compound & case & method & result \\
\hline
CF2 on O-precovered Mo(110) (half monolayer, threefold hollows, 2×1 periodicity) & coverage 0.89 per nm², intact & vdW-DF2 & shortest bond from adsorbate C to surface Mo 2.15 Å \\
C2H4* on Si-terminated Mo3Si(110) & - & rev-vdW-DF2 & shortest bond from adsorbate C to surface Mo 2.21 Å; shortest bond from adsorbate C to surface Si 2.10 Å; longest C-H bond length within the adsorbate 1.10 Å; C-C bond length within the adsorbate 1.47 Å \\